DFT results

We ran r²SCAN+D3(BJ)-ATM on the (100) facet of Cs2RhF4Cl2 (I4/mmm) (3.5 Å thick film) and found that its magnetic moment is 0.11 Bohr magnetons per atom.

We ran r²SCAN on NbFeIrAl (F-43m) and found that its magnetic moment is 0.25 Bohr magnetons per atom.